## phosphorus at the coincidence-lattice interface between Ir(111) and the N-terminated (000-1) face of wurtzite-structure AlN, most stable site, one solute atom per 0.77 nm², matched at 4:3 surface cells, rotated by 30°, AlN strained by 1% and 1%
r2SCAN results
remark: an idealized interface, with no sites tried inside the AlN
minimum P-Ir distance from the solute: 2.39 Å
minimum P-Al distance from the solute: 2.97 Å
minimum P-N distance from the solute: 3.11 Å
Bader partial charge of the P impurity atom: 0.27 e
Hirshfeld magnetic moment on the P solute atom: 0.00 μ_B
V_Vor(P solute): 13.3 Å^3